Calculations on Te substituting for Br in Ti2NF2Br in Pmmm (25% Te) with GGA-PBE yield a density of states within about 0.4 eV of the Fermi level of 0.353 states/eV per atom.
Calculations on the neutral point defect $\mathrm{Li_{i}}$ in monoclinic SnSi$_4$C$_3$Ge$_2$ in Cm (30 atoms per supercell) with GGA-PBEsol yield a density of states within about 0.4 eV of the Fermi level of 0.204 states/eV per atom.
With PW91, we obtain for tetragonal ordered Sn$_{0.25}$Si$_{0.25}$Ge$_{0.5}$ in P$\bar{4}$m2 a density of states within about 0.4 eV of the Fermi level of 0.052 states/eV per atom and an energy of mixing from SiGe and SnGe in the F-43m structure of 45.12 meV/atom.
With rev-vdW-DF2, we obtain for Ta substituting for Nb (site 4 of 4) in Nb2S3Se in P3m1 (25% Ta) (remark: doubtful) a density of states within about 0.4 eV of the Fermi level of 0.674 states/eV per atom.